Simulation summary

At the DFT (r2SCAN) level, PdFe15 (Pm-3m) shows a magnetic moment per atom of 2.56 μ_B/atom.
According to BLYP, AlMn₃Nb₂ (P4/mmm) (lattice fixed to that of V₂Mn₃Al) has a magnetic moment per atom of 0.28 μ_B/atom.
According to AM05, CoMn₇ (R3̄m) has a magnetic moment per atom of 1.16 μ_B/atom.
At the TASK level, Pt3Ni3Cd2 (Pmmm) (spins ferromagnetic) shows a magnetic moment per atom of 0.31 μ_B/atom.
At the hybrid DFT (HSE06) level, Ba2CuOsO6 (I4/m) (remark: doubtful: the run may have ended in a false, metastable or unconverged electronic or spin state) shows a magnetic moment per atom of 0.30 μ_B/atom.
According to rMS-RPBEl, MnN2Se2 (P-3m1) has a magnetic moment per atom of 0.58 μ_B/atom.
At the DFT (LDA) level, Zr4CrN5 (R-3m) (+3.6% uniaxial strain along [0001]) shows a magnetic moment per atom of 0.20 μ_B/atom.
According to optPBE-vdW, SnVO₄ (I4₁md) (++−− spin pattern) has a magnetic moment per atom of 0.00 μ_B/atom.
According to HSE06+D3(BJ), PtNO₂F₆ (Cmmm) (under 4 GPa pressure) has a magnetic moment per atom of 0.10 μ_B/atom.
According to DFT (r2SCAN), Ga₅Co₄Rh (P4/mmm) (under uniaxial strain of +1% in the [001] direction, other dimensions fixed) has a magnetic moment per atom of 0.19 μ_B/atom.
At the MS-PBEl level, Co₅Y₂Sb₂ (P4/mmm) shows a magnetic moment per atom of 0.59 μ_B/atom.
At the r2SCAN-L level, Pt₆MoCr (P6̄m2) shows a magnetic moment per atom of 0.39 μ_B/atom.
According to r2SCAN+rVV10, NiSr₂SO₆ (I4/m) has a magnetic moment per atom of 0.20 μ_B/atom.
According to PBEsol+SOC, PdGdMg₂ (I4/mmm) has a magnetic moment per atom of 0.00 μ_B/atom.
According to hybrid DFT (HSE06), MnSe (P3̄m1) (under biaxial strain of -1% in the (0001) plane) has a magnetic moment per atom of 0.00 μ_B/atom.
According to MVS, Pd₉MoTa₂ (P4/mmm) (under biaxial strain of +3.6% in the (001) plane) has a magnetic moment per atom of 0.35 μ_B/atom.
According to DFT (PBEsol), MnAu₂SiS₃Te (Cm) has a magnetic moment per atom of 0.62 μ_B/atom.
At the DFT (r2SCAN) level, Ti3VO8 (Immm) (-0.75% biaxial strain in the (100) plane) shows a magnetic moment per atom of 0.08 μ_B/atom.
At the DFT (PBEsol) level, Cu2MnSiS3Se (Cm) shows a magnetic moment per atom of 0.62 μ_B/atom.
According to WC, Cr₃Sn₂Te₈ (C2/m) has a magnetic moment per atom of 0.61 μ_B/atom.
According to TPSS, CuAl2O4 (Fd-3m) has a magnetic moment per atom of 0.14 μ_B/atom.
At the hybrid DFT (HSE06) level, CoCu₂I₄ (Fmm2) (under biaxial strain of +1.5% in the (001) plane) shows a magnetic moment per atom of 0.00 μ_B/atom.
At the DFT (PBEsol) level, MnFe2PdCo2 (P4mm) shows a magnetic moment per atom of 2.10 μ_B/atom.
According to DFT (LDA), MnCa₂O₄ (I4/mmm) (remark: not the ground state) has a magnetic moment per atom of 0.43 μ_B/atom.